Within HSE, a Si dangling bond (backed by two Si and one Ge, a model of the Pb1 centre) with added Br near the interface of SiO2 on Si0.75Ge0.25(001) pseudomorphic to Si (located in Si0.75Ge0.25, interface 1 at a distance of 1.0 Å) (remark: one site in one model; shallow levels aren't counted; a lower structure may be missing; its depth differs with its charge) is found to have a stable charge from the valence band maximum to the conduction band minimum of Si0.75Ge0.25 of 0.00 e.